DFT results

Fe3Co2Pd (space group P4/mmm), (110) surface, 7.7 Å film by DFT-PBEsol => magnetic moment 2.02 μB/atom
ZnGa₂Se₄ (space group P4̄2m, no. 111) by DD-PBE0 => theoretical widest gap near the Fermi level 2.118 eV, theoretical gap between filled and empty levels 2.118 eV [expt.: ZnGa2Se4 (phase not stated): band gap 2.2 eV (298 K, approximate; structure uncertain)]
Cs₂AgAs (space group Cmcm, no. 63) by DFT-PBEsol => hole mass (harmonic mean over directions) 0.978 m_e, shear modulus (Hill average) 7.06 GPa, Young's modulus (Hill average) 18.76 GPa, Poisson's ratio (Hill average) 0.330, longitudinal speed of sound in a polycrystal 2.290 km/s, transverse speed of sound in a polycrystal 1.155 km/s
In₂Se (space group Cmcm, no. 63), (001)-oriented surface, 6.0 Å film by PET-OMat-S (machine-learned potential) => surface energy 0.12 J/m2